| compound | symmetry | case | functional | remark | result |
|---|---|---|---|---|---|
| GaRhCuTi | F-43m | - | DFT-PBEsol | - | V/N 13.6 Å³ per atom |
| Sn3Ag2Ba | P6/mmm | - | DFT-HSE06 | - | single-crystal elastic constant C33 103.7 GPa; single-crystal elastic constant C44 11.15 GPa; polycrystalline Poisson's ratio ν (Hill average) 0.326; longitudinal wave velocity of the polycrystalline aggregate 3.277 km s⁻¹; transverse sound velocity v_t of the polycrystalline aggregate 1.666 km s⁻¹; θ_D from elastic constants 185.1 K |
| thallium hexafluoroarsenate | R-3 | -3% biaxial strain parallel to (11-20) | DFT (LDA) | - | computed smallest direct gap 4.677 eV |
| SrRhF6 | R-3 | - | DFT-HSE06 | doubtful: it relaxed to a cell whose proportions differ from the given one's by over 8% | modulus of rigidity (Hill average) 8.78 GPa; Young's modulus (Voigt–Reuss–Hill average) 17.45 GPa; single-crystal elastic constant C11 15.26 GPa; single-crystal elastic constant C12 -6.58 GPa; single-crystal elastic constant C13 5.41 GPa; single-crystal elastic constant C33 25.76 GPa |